DFT results

CuCo2I6, two-dimensional structure by r2SCAN (remark: doubtful) -> DOS at the Fermi level 0.662 states/eV per atom, spin polarisation in the vicinity of the Fermi level 67.61 %, maximum atom-resolved spin moment 0.916 Bohr magnetons
MnNiV4O12 (#5) by PBE+U -> unit-cell edge length a 10.21 angstrom, unit-cell edge length b 9.192 angstrom, cell parameter along the c axis 5.914 angstrom, β (conventional cell) 110.9 degrees
ordered Mg0.5Zn0.5Se (#8) by MACE-MPA-0 (machine-learned potential) -> volume 25.5 Å³/atom
AuSbPI (#26), at 2 GPa by PBE+D3(BJ) -> volume 23.6 Å³/atom
PbSrTi2O6 (#123), at 5 GPa by r2SCAN -> orientationally averaged effective hole mass (harmonic average) 0.498 m_0
PbSiSb2 (#160) by rVV10 -> density of states N(E) averaged over approximately E_F ± 0.2 eV 0.310 states/eV per atom, Fermi velocity averaged over the Fermi surface 4.685 10⁵ m/s
In2AlAs3 (#156), on the lattice of In2AlSb3 by B3LYP (remark: doubtful: the k-mesh, or the interpolation on it, may be too coarse) -> calculated lowest direct band-gap energy E_dir 0.661 eV
HfWO5 (#26) by r2SCAN+rVV10 -> calculated band-gap energy 1.21 eV
CrMnO4 (Cmmm) by PBE -> formation energy from the elements -1.78 eV atom⁻¹
T2-V5B2Si, +3% uniaxial strain along [110], other dimensions held by r2SCAN -> density of states N(E) averaged over approximately E_F ± 0.4 eV 0.449 states/eV per atom, σ (uniaxial, tension positive) 13.04 GPa
BaSrZr2O6 (Amm2), +0.75% uniaxial strain along [010] by LDA -> calculated lowest direct band-gap energy E_dir 3.440 eV
Ru2Co3Si10 (#139) by PET-OMat-S (machine-learned potential) -> incompressibility 165 GPa
Ge6SSe3Te2 (#12) by r2SCAN -> volume 23.4 Å³/atom
PdAs2S6 (C2/m) by rev-vdW-DF2 -> density of states N(E) averaged over approximately E_F ± 0.2 eV 0.272 states/eV per atom
BaSrO2 (R-3m) by LDA -> volume 18.4 Å³/atom
BaCaZr2O6 (#25) by PBEsol (remark: doubtful) -> orientationally averaged effective hole mass (harmonic average) 1.866 m_0